fluorinated monoclinic HfO2(001), with 7.6 bridging F per nm², surface Hf atom (bonded to 4 O and 2 F, and to O of the adsorbate; 1.0 Å below the adsorbate-free surface's top heavy atom) beside intact adsorbed iPrOH, coverage 0.95 per nm²
functional: r2SCAN on r2SCAN+rVV10 geometries
remark: one of several forms of this termination; the surface is metastable, as it has a lower form
Bader charge of Hf (ground state): 2.68 e
Bader charge of Hf (with the core hole, counting its charge): 2.85 e